DFT results

crystal	symmetry	theory	remark	energy of formation [eV per atom]
KLaTi2O6	Pmm2, orthorhombic	DFT (PBEsol)	doubtful: it includes the strain energy of another functional's geometry	-3.18
Sn4C3Ge	Amm2, orthorhombic	PET-MAD-S 1.6 (machine-learned potential)	-	0.78
SiGe15	P3m1, trigonal	PET-OMat-S (machine-learned potential)	-	0.01
Li2PbGeS4	C2/m, monoclinic	LAK	doubtful: it includes the strain energy of another functional's geometry	-0.78